a hexagonal PtSn(10-10)/hexagonal Ti(10-11) stack was studied in r2SCAN+rVV10, where its work of separation equals 3.32 J/m², its shortest distance across equals 2.57 Å and its contact potential equals 0.46 eV.
Within r2SCAN+rVV10, a film of Pd(001) on ZrN(110) (remark: this method failed its lab check) is found to have a work of separation of 3.97 J/m², a work of adhesion (at most twice the metal's surface energy) of 3.97 J/m² and a contact angle of 27 degrees.
Within r2SCAN+rVV10, R-3m Bi(01-12) on Fm-3m CsF(100) (remark: this method failed a lab check: work of separation) is found to have a work of separation of 0.23 J/m².
a tetragonal InGaAs2(100) [zincblende (110)]/tetragonal AlInP2(112) [zincblende (110)] stack, coincidence cell 4 was studied in r2SCAN+rVV10, where its work of separation equals 1.74 J/m², its shortest distance across equals 2.37 Å and its interface dipole equals 0.11 eV.
Within r2SCAN+rVV10, I4/mmm TaNi2(001) on Fm-3m SrS(100) (remark: this method failed a lab check: work of separation) is found to have a work of separation of 1.05 J/m².
Ag2IF(H2O) in bilayer form was studied in r2SCAN+rVV10, where its work of separation equals 0.569 J/m², its shear stiffness equals 26.0 GPa/nm and its gap between the layers' outermost nuclei equals 0.514 Å.
a cubic ZrRu(110)/tetragonal CuAl2(110) stack was studied in r2SCAN+rVV10, where its work of separation equals 3.46 J/m², its shortest distance across equals 2.55 Å and its contact potential equals -0.36 eV.
Within r2SCAN+rVV10, an orthorhombic Ag3Sn(001)/tetragonal YSi2(103) stack is found to have a work of separation of 1.34 J/m², a shortest distance across of 2.42 Å and a contact potential of 0.09 eV.
Within r2SCAN+rVV10, a cubic FeNi3(100)/rock-salt NbN(100) stack is found to have a work of separation of 2.90 J/m², a shortest distance across of 2.08 Å and a contact potential of 1.89 eV.
Ir(111) on RuO2(110) (rutile structure) was studied in r2SCAN+rVV10, where its work of separation equals 2.09 J/m², its work of adhesion (at most twice the metal's surface energy) equals 2.09 J/m², its contact angle equals 106 degrees and its spacing equals 1.66 Å.
Within r2SCAN+rVV10, a hexagonal NbAu2(10-10)/orthorhombic GdAlO3(110) stack (remark: this method failed a lab check: work of separation) is found to have a work of separation of 2.64 J/m².
Within r2SCAN+rVV10, Fm-3m RbBr(100) on I41/a CaMoO4(001) is found to have a work of separation of 0.26 J/m², a shortest distance across of 2.87 Å and an interface dipole of -0.97 eV.